Calculated properties

Calculations on BiInO2 [P63/mmc] (face: (0 0 1)) with PBEsol yield a Wulff-averaged surface energy of 0.77 J m⁻², an area fraction of the dominant facet family in the Wulff shape of 52 %, a degree of flatness of the equilibrium particle shape of 1, a degree of elongation of the equilibrium particle shape of 1.27, a sphericity (Wulff construction) of 0.93 and a formation energy at a particle size of 5 nm of -1.154 eV atom⁻¹.
Calculations on Ag3 La1 Sn2 [P6/mmm, #191] with r²SCAN+rVV10 yield a Wulff-averaged surface energy of 0.793 J m⁻², a degree of flatness of the equilibrium particle shape of 1, a degree of elongation of the equilibrium particle shape of 1.13, a sphericity (Wulff construction) of 0.94 and a formation energy at a particle size of 5 nm of -0.059 eV atom⁻¹.
With r²SCAN, we obtain for MnCo5Al6 [P4/mmm] a Wulff-averaged surface energy of 2.157 J m⁻², an area fraction of the dominant facet family in the Wulff shape of 34 %, a degree of flatness of the equilibrium particle shape of 1.19, a degree of elongation of the equilibrium particle shape of 1, a sphericity (Wulff construction) of 0.92 and a formation energy at a particle size of 5 nm of -0.288 eV atom⁻¹.
Calculations on LaNiSi3 [I4mm] with r²SCAN yield a Wulff-averaged surface energy of 1.18 J m⁻², an area fraction of the dominant facet family in the Wulff shape of 42 %, a degree of flatness of the equilibrium particle shape of 1, a degree of elongation of the equilibrium particle shape of 1.16, a sphericity (Wulff construction) of 0.95 and a formation energy at a particle size of 5 nm of -0.509 eV atom⁻¹.
With r²SCAN, we obtain for AuTi5N4 [P63/mmc] a Wulff-averaged surface energy of 1.97 J m⁻², a degree of flatness of the equilibrium particle shape of 1.04, a degree of elongation of the equilibrium particle shape of 1, a sphericity (Wulff construction) of 0.93 and a formation energy at a particle size of 5 nm of -1.473 eV atom⁻¹.
Calculations on Ca3 P4 Pd2 Zn2 [P-3m1, #164] with r²SCAN yield a Wulff-averaged surface energy of 0.76 J m⁻², an area fraction of the dominant facet family in the Wulff shape of 35 %, a degree of flatness of the equilibrium particle shape of 1.364, a degree of elongation of the equilibrium particle shape of 1, a sphericity (Wulff construction) of 0.89 and a formation energy at a particle size of 5 nm of -0.867 eV atom⁻¹.
With r²SCAN+rVV10, we obtain for Ti3Tc2Zn [P-3m1] a Wulff-averaged surface energy of 2.72 J m⁻², a degree of flatness of the equilibrium particle shape of 1.043, a degree of elongation of the equilibrium particle shape of 1, a sphericity (Wulff construction) of 0.97 and a formation energy at a particle size of 5 nm of -0.175 eV atom⁻¹.